Computed values

According to MACE-MPA-0 (machine-learned potential), YScSi (I4/mmm) has a c44 of 49.46 GPa, a Poisson's ratio (Voigt–Reuss–Hill average) of 0.222, a longitudinal sound velocity v_l (polycrystalline) of 5.923 km/s, an aggregate shear-wave velocity V_S of 3.542 km/s and a Debye temperature from elastic constants of 411.2 K.
According to r²SCAN, AuLaMgP2 (P3m1, #156) (remark: without LO-TO splitting) has an ω_max(Γ) of 332 cm⁻¹.
At the r²SCAN+SOC level, AlIn4PSb4 (I-4m2, #119) shows a mean atomic volume of 31.9 Å^3/atom.
At the r²SCAN level, RbClF2 (R-3m, #166) shows a conduction-band effective mass of 1.47 m_0.
At the optPBE-vdW level, KH4WNS4 (I-4) shows a lowest q = 0 optical phonon frequency ν_opt (minus sign if imaginary) of 42.51 cm⁻¹.
At the r²SCAN level, BaGa2S2Te2 (Cccm) shows a conduction-band effective mass of 0.42 m_0.
At the PET-MAD-S 1.6 (machine-learned potential) level, AgPt4La (P-6m2, #187) shows a lowest q = 0 optical phonon frequency ν_opt (minus sign if imaginary) of 27.51 cm⁻¹.
At the HSE level, V3Ta2CN4 (P3m1, #156) shows a calculated energy band gap of 0.00 eV.
According to r²SCAN, CuAu-type GaInAs2 (+2% uniaxial strain along [001]) has a strain energy of 2.190 meV per atom and an axial stress under uniaxial loading (tensile positive) of 1.426 GPa.
According to SCAN, ScMgNO (P4/mmm, #123) has a calculated minimum direct energy gap of 1.253 eV.
At the HSE level, CuSr2 (I4/mmm, #139) (on the lattice of Sr2Au) shows a calculated energy band gap of 0.00 eV.
According to r²SCAN, VLiTe2 (P63/mmc, #194) has a calculated minimum direct energy gap of 0.478 eV.
At the DFT-LDA level, Ga2AgSbTe2 (I-4m2, #119) (on the lattice of AgGa2AsTe2) (remark: without LO-TO splitting) shows an ω_max(Γ) of 247 cm⁻¹.
According to PET-OMAD-S (machine-learned potential), Al3BP4 (Cm, #8) has a longitudinal sound velocity v_l (polycrystalline) of 8.020 km/s, an aggregate shear-wave velocity V_S of 4.474 km/s and a Debye temperature from elastic constants of 565.3 K.
According to PET-OMat-S (machine-learned potential), YNiP2 (I-4m2) has a bulk modulus B of 120 GPa.
At the GGA-PBEsol level, chalcopyrite magnesium germanium phosphide (+1.5% shear strain between [100] and [001]) shows a lowest q = 0 optical phonon frequency ν_opt (minus sign if imaginary) of 99.18 cm⁻¹.
According to r²SCAN, Li2HgSiS2Se2 (Fmm2) (remark: without LO-TO splitting) has an ω_max(Γ) of 493 cm⁻¹.
According to rSCAN, Zn2Hf (P6/mmm, #191) has a calculated energy band gap of 0.00 eV. In the lab, Zn2Hf (cubic Laves, MgCu2 type, Fd-3m) shows a band gap of 0 eV (a metal, no gap).
According to r²SCAN, Al3Si2N3O4 (I-4m2, #119) has a density of states N(E) averaged over approximately E_F ± 0.4 eV of 0.128 states/eV per atom.
At the HSE level, GaLiPdBa (R3m, #160) (on the lattice of BaPdCuGa) shows a density of states N(E) averaged over approximately E_F ± 0.2 eV of 0.681 states/eV per atom and an average v_F of 3.758 10⁵ m/s.
According to PET-OMAD-S (machine-learned potential), AgGeP (R3m) has a c44 of 0.63 GPa and a Poisson's ratio (Voigt–Reuss–Hill average) of 0.386.
According to r²SCAN, Sn2PbSrO6 (R3, #146) (+1.6% uniaxial strain along [0001], other dimensions held) has an average nearest-neighbour interatomic distance of 2.137 Å, a shortest Pb–X distance (X in the first shell) of 2.345 Å and a longest Pb bond length in the first coordination shell of 2.345 Å.
At the r²SCAN level, AuFe2C (C2/m, #12) (remark: doubtful: two programs disagree under PBEsol) shows a Γ-point frequency of the computational cell's topmost phonon branch of 661.1 cm⁻¹.
According to PET-OMat-S (machine-learned potential), Pt3NiCo2Fe2 (Fmmm, #69) has a bulk modulus B of 165 GPa.